tetragonal BiOF(001) on a monoclinic BiVO₄(010) substrate was studied in r2SCAN+rVV10 with HSE06 band edges, where its ΔEv (film relative to the substrate) equals -0.0792 eV and its ΔEc (film relative to the substrate) equals 0.985 eV. Within r2SCAN+rVV10 with HSE06 band edges, hexagonal MoSe₂(0001) on a rhombohedral RbLuO₂(0001) substrate is found to have a ΔEv (film relative to the substrate) of -0.479 eV and a ΔEc (film relative to the substrate) of -4.25 eV. P4mm PbTiO3(100) on R-3m Sr3V2O8(0001) was studied in r2SCAN+rVV10 with HSE06 band edges, where its ΔEv (film relative to the substrate) equals 1.53 eV and its ΔEc (film relative to the substrate) equals -0.847 eV. Within r2SCAN+rVV10 with HSE06 band edges, cubic RuSi(110) on a rhombohedral AgInO₂(011̄2) substrate, coincidence cell 2 is found to have a ΔEv (film relative to the substrate) of 1.45 eV and a ΔEc (film relative to the substrate) of 0.531 eV.